DFT results

* β-Si3N4(0001) with 6.0 F and 6.0 NH per nm², band of the N-H stretch of NH bonded to two Si (9 modes per cell), cell covering 1.5 square nanometres: PBEsol (remark: not checked against measurements) infrared intensity (per cell, field normal to the surface) 160 km/mol
* pristine RuAl (110) facet, C atom (bonded to 2 H and 2 C; one of 2 alike) of intact adsorbed (benzene)(1,3-cyclohexadiene)ruthenium, adsorption density 1.00 nm⁻²: r2SCAN+rVV10 (remark: partly dissociated, with a bond stretched by over 18%; at best metastable, as a reacted form is lower) shortest bond length C-H 1.09 Å, longest bond length C-H 1.10 Å, shortest bond length C-C 1.51 Å, longest bond length C-C 1.54 Å, height above the adsorbate-free surface's top heavy atom 4.7 Å
* reaction TiCpCl3* + Si* → TiCpCl2* + SiCl* on Si-terminated C49-TiSi2(021) (axes a < c < b): RPBE//rev-vdW-DF2 (remark: a lower path, on which other bonds change too, may exist; the barrier may be too low, as DFT didn't follow the whole path) activation barrier from the separately adsorbed reactants 0.46 eV
* α-alumina, Rh substituting for Al (Rh<sub>Al</sub>), M<sub>tot</sub> = 0 μ_B at q = 0, M<sub>tot</sub> = 1 μ_B at q = -1: r2SCAN (remark: such values missed their lab check) emission width at 0 K (electron capture at charge 0) 0.76 eV, emission width at 0 K (hole capture at charge -1) 0.76 eV
* aqueous equilibrium [FeCl3(H2O)2]⁻ ⇌ [FeCl3(OH)]²⁻ + H2O + H⁺: r2SCAN-D4/SMD//B3LYP-D4 with no outer waters and a literature proton hydration energy (remark: the same calculation in ωB97M-V/SMD missed its lab check; the method's mean absolute error on like measurements is 4.0 log units) pKa at 25 °C 11.0
* Si<sub>2</sub>N<sub>2</sub>O-covered Si(001), N atom (bonded to 3 Si at 1.67 to 1.80 Å; 4.6 Å into the amorphous Si2N2O from the interface) in a stack: r2SCAN ΔSCF on HSE06 geometries (remark: atoms' shifts narrowly missed their lab check; one small model of the interface) core-level N 1s binding-energy shift (relative to the mean line inside the amorphous Si2N2O) 0.38 eV
* layered Ruddlesden-Popper perovskite Sr<sub>2</sub>TiO<sub>4</sub>, (001) epi layer, fully strained to LaNiO<sub>3</sub>, sp. gr. I4/mmm: r2SCAN+rVV10 (remark: not checked against measurements) effective coordination number of Ti 5.9, largest displacement of Ti from its ideal site 0.00 Å, largest displacement of O from its ideal site 0.04 Å
* adsorbate-free Cu<sub>2</sub>O(111), ordered monolayer of the thiol C6H5F9S (R-SH → RS* + H*, R = 1H,1H,2H,2H-perfluorohexyl, H* on a surface anion), Γ = 1.61 molecules nm⁻², 1/cell: BEEF-vdW on rev-vdW-DF2 geometries (remark: this kind of calculation missed its lab check; such changes were mostly too negative; a non-stoichiometric surface may be more stable; includes a rearrangement of the surface) change in work function on coating (the step in the vacuum level, with no band bending) -1.01 eV
* the aqueous reaction SiF3(CH3) + NH2OH → CH4 + SiF3(ONH2), undissociated molecules at 1 mol/L in pure water, no explicit solvent: LC-ωPBE-D3(BJ)/SMD//B3LYP-D4 (remark: checked against only a few measurements) Gibbs energy of reaction at 25 °C -55.3 kJ/mol
* SiHCl<sub>3</sub> adsorbed on CsCl-type RuSi(110) with Ru/Si termination: rev-vdW-DF2 (remark: this method missed its lab check on binding energies; some starts fell apart, so it may be short-lived) harmonic free energy of adsorption at 10 Pa (200 °C) 0.81 eV, harmonic free energy of adsorption at 10 Pa (300 °C) 1.04 eV, harmonic free energy of adsorption at 10 Pa (400 °C) 1.27 eV
* Σ = 13 (510)[001] symmetrical tilt grain boundary decorated with silver in face-centred cubic Cu, substituted for Cu, areal solute concentration 1.02 atoms/nm²: PBEsol + Landauer transport (remark: the same calculation in r2SCAN missed its lab check on pure metals' clean boundaries; may not be converged) specific resistance added to the clean boundary's 0.008 fΩ m², specific resistance 0.119 fΩ m², mean electron reflection probability 11.9 %, Landauer conductance per area 0.9976 ×10¹⁵ S/m²
* gaseous PbH, name: lead monohydride: PBE0-D3(BJ)//ωB97X-D3(BJ) (remark: not checked against measurements) vertical ionization energy 7.30 eV, adiabatic ionization energy 7.31 eV, vertical electron affinity 0.88 eV, adiabatic electron affinity 0.90 eV, anion vertical detachment energy 0.90 eV
* H<sub>2</sub>S on F-terminated wurtzite ZnO(10-10), 11.9 F per nm², coverage 0.75 × 10¹⁴ cm⁻², molecular state: ωB97M-V//r2SCAN+rVV10 (remark: not checked against measurements; the surface is metastable, as it has a lower form; a bond of the surface opens) adsorption energy (negative if bound) -0.77 eV
* the gas-phase reaction Zr(iBu)(OMe)3 → ZrH(OMe)3 + Me2C=CH2: PBE0-D3(BJ) (remark: not checked against measurements) reaction enthalpy at 298 K 108.7 kJ/mol, reaction entropy at 298 K and 1 bar 158 J/(mol K)
* [Sr(C<sub>2</sub>O<sub>4</sub>)(H<sub>2</sub>O)<sub>6</sub>](aq), square antiprismatic, singlet, ligand bound by 2 carboxyl O; ligand, in any protonation state: oxalate: B3LYP-D4/C-PCM with 12 explicit outer waters mean bond length from Sr to the ligand's carboxyl O 2.586 Å, mean bond length from Sr to water 2.684 Å, number of hydrogen bonds donated to the outer waters 12, number of hydrogen bonds accepted from the outer waters 9
* Nb-doped Σ3(110) twist grain boundary in bcc molybdenum, 0.84 nm² per solute atom: PBEsol (remark: the same calculation in r2SCAN missed its lab check) segregation energy from a substitutional site in bulk Mo (negative if bound) (most stable site) 0.05 eV
* solution-phase reaction HF + SiH(GeH<sub>3</sub>)<sub>3</sub> → SiHF(GeH<sub>3</sub>)<sub>2</sub> + GeH<sub>4</sub> (solvent: water), undissociated solutes at 1 mol L⁻¹ in pure water, no explicit solvent molecules: r2SCAN-D4/SMD//B3LYP-D4 (remark: checked against only a few measurements; the continuum hydrates HF too weakly) Gibbs energy of reaction at 25 °C -78.5 kJ/mol
* formation of the CO⁺/Ni(C<sub>2</sub>H<sub>4</sub>)(CO)<sub>2</sub>⁻ ion pair in electron collisions with free Ni(C<sub>2</sub>H<sub>4</sub>)(CO)<sub>3</sub> molecules: B2GP-PLYP-D3(BJ)//ωB97X-D3(BJ) (remark: not checked against measurements) thermochemical threshold energy at 0 K 15.17 eV
* Ge-substituted Pca2₁ Hf<sub>0.5</sub>Zr<sub>0.5</sub>O<sub>2</sub>, 6.25% of cation sites, (001) film, ε<sub>xx</sub> = ε<sub>yy</sub> = +1%, single SQS cell (Hf<sub>15</sub>Zr<sub>15</sub>Ge<sub>2</sub>O<sub>64</sub>): r2SCAN+rVV10 effective coordination number of O 3.2, mean bond length of O 2.113 Å
* gas-phase dissociative electron attachment e⁻ + TeMeBr → TeMe⁻ + Br: ωB97M-V//ωB97X-D3(BJ) (remark: not checked against measurements) thermochemical threshold energy at 0 K 0.44 eV
* peroxide center from intrinsic hole trapping (q = +2) in amorphous indium-gallium-zinc oxide with a metal atom ratio of 3:2:1, on atoms within a few Å of an O site at the top of the valence band, originally bonded to Ga at 1.96 Å, Zn at 1.97 Å, Zn at 2.04 Å, In at 2.32 Å: HISS (remark: a learned potential made the glass; not checked against measurements, and a related check on crystals missed; one site in one model) transition level below conduction band (+2/0) 1.81 eV, transition level above valence band (+2/0) 1.63 eV
* fluorosilicate glass (SiOF) with 7 atomic percent fluorine (model composition Si<sub>36</sub>F<sub>8</sub>O<sub>68</sub>), reaction Si-F + HCl → Si-Cl + HF of one molecule with one Si-F bond, single site chosen for low product energy, bond length: 1.58 Å, attacked Si coordination: 1 F + 3 O, leaving F coordination: 1 Si: transition-state theory on r2SCAN+rVV10 (remark: not checked against measurements; the glass is a bond-switching model; no tunnelling or back reaction) log10 of the prefactor in s⁻¹ (including the zero-point term, 900 °C) 11.4
* low quartz (silica), N–As complex (N<sub>O</sub>–As<sub>Si</sub>), charge +1, C1 symmetry, local vibrational mode: the only one, an asymmetric Si-N-As stretch, in a phonon gap: PBEsol at r2SCAN's lattice (remark: its lab check passed, but had no case like this) harmonic wavenumber 918 cm-1
* ZrO<sub>2</sub>:(La,Ta) in the polar Pca2₁ phase, on 6.25% and 6.25% of cation sites respectively, single-domain (001) epitaxial film at +2% in-plane biaxial strain, single Zr<sub>28</sub>La<sub>2</sub>Ta<sub>2</sub>O<sub>64</sub> SQS, 1 ∥ long axis, 3 ∥ polarization defined relative to the fluorite phase: LDA (remark: not checked against measurements) elastic constant C44 79 GPa, elastic constant C55 70 GPa, elastic constant C66 100 GPa
* V_O in a-In-Ga-Zn-O (In:Ga:Zn = 10:1:1), 177-atom model no. 6, E<sub>F</sub> = E<sub>CBM</sub>, chemical potential from ½O<sub>2</sub>: r2SCAN (remark: a learned potential made the glass; not checked against measurements; corrected for the glass's own relaxation) lowest formation energy plus long-range migration barrier (charge +2) 2.02 eV
* Cu(CF3C(O)CC(CF3)O) adsorbed on Al-terminated θ-CuAl2(001): rev-vdW-DF2 (remark: this method missed its lab check) formation energy (against Cu(s), H2O(g), CH4(g), HF(g) and H2(g)) 7.97 eV
* cleavage of the Sc(NCO)<sub>2</sub>–NCO bond in gas-phase Sc(NCO)<sub>3</sub>: B2GP-PLYP-D3(BJ)//ωB97X-D3(BJ) (remark: not checked against measurements) bond dissociation energy at 0 K 5.42 eV
* hydroxylated monoclinic HfO<sub>2</sub>(-111) with 2.3 terminal OH, 2.3 bridging OH and 2.3 H<sub>2</sub>O per nm², etch step *Hf + *OH + HF(g) + HF(g) → *Hf-F + HF(g) + H2O(g) (HF turning OH into H2O, with a second HF as the proton's relay), simulation cell with a 1.31 nm² cross-section parallel to the surface: HSE06-D3(BJ)//r2SCAN+rVV10 (remark: not checked against measurements; the product is barely a minimum) reaction energy (from the separated reactants to the adsorbed products, before desorption) -2.26 eV
* gaseous TeH(SiH3), name: hydrido(silyl)tellurium: ωB97M-V//ωB97X-D3(BJ) (remark: not checked against measurements) vertical ionization energy 8.69 eV, adiabatic ionization energy 8.49 eV, adiabatic electron affinity 0.06 eV, anion vertical detachment energy 1.38 eV
* magnesium oxide, H–N complex (H<sub>i</sub>–N<sub>O</sub>), ground-state structure at each charge state q: DD-r2SCAN (remark: the supercell may bias an open shell's anisotropy; not checked against measurements) slope of the formation energy with tensile biaxial strain in the (001) plane (charge +1, Fermi level at the valence band top, minimum over orientations) -111 meV/%, slope of the formation energy with tensile biaxial strain in the (001) plane (charge +1, Fermi level at the valence band top, maximum over orientations) -97 meV/%, slope of the formation energy with tensile strain under uniaxial stress along [110] (charge +1, Fermi level at the valence band top, minimum over orientations) -71 meV/%, slope of the formation energy with tensile strain under uniaxial stress along [110] (charge +1, Fermi level at the valence band top, maximum over orientations) -24 meV/%
* SiH<sub>2</sub>Cl* → SiH<sub>2</sub>* + Cl* on Ni/Si-terminated NiSi(111): rev-vdW-DF2 Si-Cl distance in the transition state (breaking bond) 2.72 Å, magnitude of the transition state's imaginary frequency (rigid slab) 141 cm-1, net Bader charge on the adsorbate in the transition state -0.25 e, zero-point correction to the forward barrier -0.03 eV
* Ir<sub>2</sub>Lu<sub>3</sub>Ge<sub>3</sub> [Cmcm], r2SCAN-relaxed structure, a < b < c: r2SCAN + Boltzmann transport with a constant relaxation time (remark: this method missed its lab check on Hall coefficients for a constant mean free path; the mean Hall coefficient's sign depends on the scattering that is assumed; so anisotropic that a polycrystal's value can lie far from the mean) ordinary weak-field Hall coefficient at 295 K (negative if electron-like) (field along a) -3.85 ×10⁻¹⁰ m³/C, ordinary weak-field Hall coefficient at 295 K (negative if electron-like) (field along b) 3.05 ×10⁻¹⁰ m³/C, ordinary weak-field Hall coefficient at 295 K (negative if electron-like) (field along c) 6.21 ×10⁻¹⁰ m³/C, ordinary weak-field Hall coefficient at 295 K (negative if electron-like) (averaged over directions) 1.80 ×10⁻¹⁰ m³/C